DFT results

Crystal & Symmetry & Case & Functional & Remark & Result \\
\hline
calcium fluoride (111) on titanium dioxide (110) [P4$_{2}$/mnm] & - & - & r2SCAN+rVV10 with HSE06 band edges & - & VBM of CaF$_{2}$ relative to TiO$_{2}$ -2.18 eV; CBM of CaF$_{2}$ relative to TiO$_{2}$ 3.93 eV \\
arsenic telluride (001)/titanium dioxide (112) [I4$_{1}$/amd] & - & - & r2SCAN+rVV10 & - & work of separation 0.242 J/m^2; minimum interfacial distance 2.89 Å; interfacial dipole -0.622 eV \\
strontium hydride bromide (001)/tungsten disulfide (0001) & - & - & r2SCAN+rVV10 & - & work of separation 0.216 J/m^2; minimum interfacial distance 3.42 Å; interfacial dipole 0.0515 eV \\
tetragonal lead titanate (100)/barium tungstate (001) & - & - & r2SCAN+rVV10 & - & work of separation 1.16 J/m^2; minimum interfacial distance 2.17 Å; interfacial dipole 0.570 eV \\
hexagonal carbon(0001)/RuGa$_{2}$(010) & - & - & r2SCAN+rVV10 & - & minimum interfacial distance 3.24 Å; interfacial dipole -0.908 eV \\
interface between gold(111) and calcium fluoride (110) (fluorite structure) & - & - & r2SCAN+rVV10 & this method failed a lab check: a work of adhesion's change between two substrates & work of separation 0.480 J/m^2; min(W$_{sep}$, 2γ_metal) 0.478 J/m^2; contact angle θ 128 ° \\
CaAg(010)/aluminum fluoride (0001) & - & - & r2SCAN+rVV10 & - & minimum interfacial distance 2.17 Å; interfacial dipole -3.70 eV \\
BaCu2S2 & I41/amd & (001) surface & r2SCAN meta-GGA & - & VBM depth below vacuum 4.2 eV \\
indium niobate (010) on disilicon dinitride oxide (110) & - & - & r2SCAN+rVV10 with HSE06 band edges & - & VBM of InNbO$_{4}$ relative to Si$_{2}$N$_{2}$O -1.68 eV; CBM of InNbO$_{4}$ relative to Si$_{2}$N$_{2}$O -3.46 eV \\
interface of GaAs$_{0.6875}$P$_{0.1875}$Sb$_{0.125}$ with germanium, (110) orientation, at the in-plane lattice constant of Ge & - & - & HSE06 + spin-orbit coupling & this method failed a lab check: barrier for electrons & CBM of Ge relative to GaAs$_{0.6875}$P$_{0.1875}$Sb$_{0.125}$ -0.0759 eV \\
MgAl$_{2}$C$_{2}$(10$\bar{1}$1) on aluminum arsenide (110) & - & - & r2SCAN+rVV10 with HSE06 band edges & - & VBM of MgAl$_{2}$C$_{2}$ relative to AlAs 0.0722 eV; CBM of MgAl$_{2}$C$_{2}$ relative to AlAs 0.618 eV \\
indium monotelluride (111)/gadolinium tantalate (001) & - & - & r2SCAN+rVV10 & this method failed a lab check: work of separation & work of separation 0.478 J/m^2 \\